Calculated properties

Task: estimate the RPBE result for Si substitution for Ir at the coincidence-lattice interface between IrAl(110) and O-terminated α-quartz SiO2(0001) (one solute per 1.27 nm² of interface, lattice-matched at 10:6 surface cells with a 0° twist, mismatch strain of 1.4% and -0.6% taken up by SiO2) (remark: the same calculation in r2SCAN missed its lab check; an idealized interface, with no sites tried inside the SiO2; the partner has distorted; a lower, rearranged form isn't counted; the conductor would break within itself first; the fracture surfaces are metastable; the bare oxygen-rich face may have a lower form).
Answer: Rice-Wang change in cleavage work per impurity atom (negative when embrittling), impurity left on the IrAl side of the cleaved interface 1.08 eV

Q: What does DFT-r2SCAN give for a Zn atom (bonded to 4 O at 1.88 to 2.14 Å) in amorphous gallium zinc oxide with an atomic Ga:Zn ratio of 1:2 (quenched structure 6, no defects) (remark: such values missed their lab check; a learned potential made the glass)?
A: The ⁶⁷Zn C_Q is 26.8 MHz and the asymmetry parameter η of the electric field gradient tensor is 0.53.

Q: What does DFT-r2SCAN give for a Zn atom (bonded to 4 O at 1.88 to 1.97 Å) in amorphous 1:4:1 indium-gallium-zinc oxide (quenched structure 7, no defects) (remark: such values missed their lab check; a learned potential made the glass)?
A: The ⁶⁷Zn C_Q is 14.8 MHz and the asymmetry parameter η of the electric field gradient tensor is 0.46.

Task: estimate the DFT-PBEsol result for Pd single adatom on wurtzite-structure ZnO (10-10), no adsorbates (unreacted adsorbed state) (remark: the same calculation in r2SCAN+rVV10 missed its lab check).
Answer: binding energy relative to the free atom (positive = bound) 2.07 eV

Q: What does HSE06 on r2SCAN geometries give for a Zn atom (bonded to 4 O; 3.41 Å from the defect) at an O vacancy (charge 0; the missing O was bonded to 2 Ga and 1 Zn; nearest metals Ga at 1.4 Å, Ga at 1.6 Å, Zn at 2.3 Å, Ga at 2.8 Å and Ga at 3.2 Å) in amorphous gallium zinc oxide with an atomic Ga:Zn ratio of 5:1 (remark: such values missed their lab check; a learned potential made the glass)?
A: The ⁶⁷Zn C_Q is 45.8 MHz.

Q: What does HSE06 on r2SCAN geometries give for an O atom (bonded to 2 In and 2 Zn at 1.94 to 2.47 Å) in amorphous 2:1:3 indium-gallium-zinc oxide (quenched structure 6, no defects) (remark: such values missed their lab check; a learned potential made the glass)?
A: The ¹⁷O quadrupole coupling C_Q (eQV_zz/h) is -2.99 MHz.

Task: estimate the DFT-HSE06 result for interstitial O near a-SiO2 on a-InGaZnO4, model 2 (4.0 Å from interface 2 in the amorphous InGaZnO4 layer, with 2 In and 1 Zn nearest neighbors at charge +1 versus 2 In and 1 Zn at charge -2) (remark: one site in one model; the defect moves or rebonds away from this site; this method missed its lab check).
Answer: a_iso (17O, atom with the most spin, q = +1) -54.9 MHz

Q: What does PBEsol on r2SCAN geometries give for an extra Zr atom in amorphous InGaZnO4 (charge +4, Fermi level at mid-gap, mean over cells' lowest sites) (remark: not checked against measurements; a learned potential made the glass)?
A: The E_sol vs. bulk Zr is -8.56 eV and the E_sol vs. isolated Zr atom is -15.35 eV.

Q: What does r2SCAN+rVV10 give for bromine-modified Y2O3(111) (bixbyite, bare starting surface, 1.5 substitutions/nm², each replacing one O with 2 Br) (lateral cell area of 1.94 nm²)?
A: The number of cleaved back bonds in the supercell is 0.

Task: estimate the DFT-r2SCAN result for Pt impurity in TiSi2 [Cmcm] (Δμi ≤ 0 and vacancy E_f ≥ 0 as the only bounds on the rich limits, no limits from other compounds) (remark: not checked against measurements).
Answer: activation energy for interstitial diffusion at equilibrium under Ti-rich conditions, referenced to the most stable site 5.58 eV and activation energy for interstitial diffusion at equilibrium under Si-rich conditions, referenced to the most stable site 4.88 eV

Task: estimate the DD-PBE0 on HSE06 geometries result for the Cu-Hf pair (Cu(i)–Hf(Si)) in alpha-quartz SiO2 (charge 0, spin 1/2, about C1 symmetry, nucleus: Cu with 2 O at 2.14 to 2.17 Å and 1 Hf at 2.61 Å, part of the defect and with the most spin) (remark: transition-metal guests' couplings missed their lab check; this charge is never the stable one; the orbital term is left out, and may be large).
Answer: dipolar ⁶³Cu hyperfine coupling A_dip (A∥ = A_iso + 2A_dip) 31.3 MHz

Task: estimate the RPBE//r2SCAN+rVV10 result for the removal of one surface atom as GeH4(g) on Ge(110), with one H on each top Ge atom, after adsorbing 1.5 H per nm² (1.36 nm² cell) (remark: not checked against measurements; a rebuilt layer, which a real surface needn't reach; an upper bound).
Answer: ΔE_removal at the most favorable site found, with any ligands drawn from the surface 0.93 eV